[HISS] oxygen vacancy with added NH near the interface of orthorhombic Hf0.5Zr0.5O2(100) on amorphous Al2O3, in the amorphous Al2O3, 0.7 Å away from interface 1 (remark: one site in one model; a lower structure may be missing; not checked against measurements): NH binding energy (positive = bound) vs. the free radical, charge state +2 before and after = 0.83 eV, binding energy (positive if bound) relative to a free NH radical (Fermi level at the VBM of orthorhombic Hf0.5Zr0.5O2) = 0.83 eV, binding energy (positive if bound) relative to a free NH radical (Fermi level at mid-gap of orthorhombic Hf0.5Zr0.5O2) = 2.25 eV
[HSE06] an O vacancy with added NH near the interface of amorphous Al2O3 on amorphous In3GaZn2O8, 0.4 Å into the amorphous In3GaZn2O8 from interface 1 (remark: one site in one model; a lower structure may be missing; the passivant doesn't stay bonded at the defect; includes a wider rearrangement of the stack; an unsure charge correction; not checked against measurements): NH binding energy referenced to the free radical (E_F at the valence band edge E_V of amorphous In3GaZn2O8, positive if favorable) = 7.41 eV, E_b(NH) (free-radical reference, E_F at mid-gap of a-In3GaZn2O8, positive if bound) = 2.89 eV